First-principles data

AgScCl4 (Cmmm), magnesium at the scandium position; r²SCAN, against HSE06's band edges; acceptor ionisation energy (EA − EV) 0.82 eV; distance of the deepest charge transition level from the closer band edge 0.82 eV; acceptor-related emission peak energy 1.87 eV; classical capture barrier height in the configuration coordinate diagram 1.53 eV
BaSrCu4O4 (I-4m2), N on O's site; r²SCAN, against HSE06's band edges; acceptor ionisation energy (EA − EV) 1.23 eV; distance of the deepest charge transition level from the closer band edge 1.23 eV
Zn3BeS4 (P-43m), phosphorus at the sulfur position; r²SCAN+rVV10, against HSE06's band edges; acceptor ionisation energy (EA − EV) 1.24 eV; distance of the deepest charge transition level from the closer band edge 1.24 eV; acceptor-related emission peak energy 2.47 eV; classical capture barrier height in the configuration coordinate diagram 4.21 eV
ZnIBr (Pmmn), lithium at the zinc position; r²SCAN+rVV10, against HSE06's band edges; acceptor ionisation energy (EA − EV) 0.91 eV; distance of the deepest charge transition level from the closer band edge 0.91 eV
Al5As3S3 (P2_1), germanium at the arsenic position; r²SCAN+rVV10, against HSE06's band edges; acceptor ionisation energy (EA − EV) 0.98 eV; distance of the deepest charge transition level from the closer band edge 0.98 eV; acceptor-related emission peak energy 1.77 eV; classical capture barrier height in the configuration coordinate diagram 2.16 eV
cadmium cyanamide (R-3m), chlorine interstitial; r²SCAN, against HSE06's band edges; acceptor ionisation energy (EA − EV) 1.11 eV; distance of the deepest charge transition level from the closer band edge 1.11 eV
MgGa2SiN4 (Pmn2_1), boron at the silicon position; r²SCAN, against HSE06's band edges; acceptor ionisation energy (EA − EV) 1.28 eV; distance of the deepest charge transition level from the closer band edge 1.28 eV
tantala (Pnma), zirconium at the tantalum position; r²SCAN, against HSE06's band edges; acceptor ionisation energy (EA − EV) 1.06 eV; distance of the deepest charge transition level from the closer band edge 1.06 eV
Cu3BS3 (Pnma), phosphorus at the sulfur position; r²SCAN+rVV10, against HSE06's band edges; acceptor ionisation energy (EA − EV) 0.08 eV; distance of the deepest charge transition level from the closer band edge 0.08 eV
Au3ScO6 (R-3m), chromium at the gold position; r²SCAN, against HSE06's band edges; acceptor ionisation energy (EA − EV) 2.49 eV; distance of the deepest charge transition level from the closer band edge 0.62 eV
LiCuMg2Te2I2 (P-42_1m), antisite lithium on the magnesium sublattice; r²SCAN, against HSE06's band edges; acceptor ionisation energy (EA − EV) 0.71 eV; distance of the deepest charge transition level from the closer band edge 0.71 eV
ordered CuGa0.5Al0.5O2 (Pbcn), nitrogen at the oxygen position; r²SCAN, against HSE06's band edges; acceptor ionisation energy (EA − EV) 0.65 eV; distance of the deepest charge transition level from the closer band edge 0.65 eV; acceptor-related emission peak energy 2.16 eV; classical capture barrier height in the configuration coordinate diagram 5.96 eV